Computed values

crystal; system; method; remark; average Bader charge per cation in cation layer 1 from each surface, both sides averaged [e]; average Bader charge per cation in cation layer 2 from each surface, both sides averaged [e]; average Bader charge per cation in cation layer 3 from each surface, both sides averaged [e]; average Bader charge per cation in cation layer 4 from each surface, both sides averaged [e]
a free-standing (010) film of 8 cation layers cut from polar orthorhombic (Pmn21) HfO2; indexed on a 3.4 × 5.1 × 3.8 Å cell, bare; r2SCAN+rVV10; "not checked against measurements; it may have no barrier to the lower form; only metastable"; 2.60; 2.64; 2.65; 2.66